Computed values

When the band of the O-H stretch of weakly hydrogen-bonded OH bonded to Si (the higher in wavenumber of 2 such; one mode per cell) at the reacting site before the step O-SiMe3* + Sn(NMe2)4 → O-Sn(NMe2)3* + SiMe3(NMe2) (earlier: SiMe3(NMe2) binds at O-H and loses NMe2 as HNMe2) on α-cristobalite SiO₂(101) with a single-silanol density of 4.9 nm⁻² (1.6 nm² cell) is calculated with rev-vdW-DF2, the average bond length for the stretching mode is 0.976 Å.